Simulation summary

At the GAM level, Co1 Si1 Ta4 (space group I422) shows a formation enthalpy of -0.61 eV/atom.
According to HSE06, CaAl2S4 (space group P-42m) has a formation enthalpy of -1.47 eV/atom.
At the WC level, Cd4 Pb1 Se1 Te4 (space group Imm2) (remark: doubtful: it includes the strain energy of another functional's geometry) shows a formation enthalpy of -0.33 eV/atom.
At the PET-MAD-S 1.6 (machine-learned potential) level, P8 Si5 Sn1 (space group Pm) (remark: doubtful: the cells may differ in a second way, such as a distortion that only some of them made, so their differences needn't come from the stated change) shows a formation enthalpy of -0.08 eV/atom.
According to WC, Cd2 In1 Na1 S1 Se3 (space group Cm) (remark: doubtful: it includes the strain energy of another functional's geometry) has a formation enthalpy of -0.66 eV/atom.
According to AM05, Mg2Rh4ZnSi (space group P4/mmm) (remark: doubtful: it includes the strain energy of another functional's geometry) has a formation enthalpy of -0.64 eV/atom.
According to optB86b-vdW, Ge1 Os1 Zr1 (space group P-62m) (remark: doubtful: it includes the strain energy of another functional's geometry) has a formation enthalpy of -0.64 eV/atom.
According to HSE06, Ge2 P1 Ta6 (space group P-62m) (remark: doubtful: it includes the strain energy of another functional's geometry) has a formation enthalpy of -0.54 eV/atom.
According to PET-MAD-S 1.6 (machine-learned potential), Hg2 Pb4 S1 Se4 Te1 (space group Cm) has a formation enthalpy of -0.40 eV/atom.
At the r²SCAN level, Pd1 Rb2 S2 (space group Immm) shows a formation enthalpy of -1.08 eV/atom.
At the r²SCAN level, O6 Pd2 Pt1 Tc1 (space group Cmmm) shows a formation enthalpy of -0.68 eV/atom.
At the PBEsol level, Ag6 Ca3 Mg1 Sc2 (space group I4mm) shows a formation enthalpy of -0.27 eV/atom.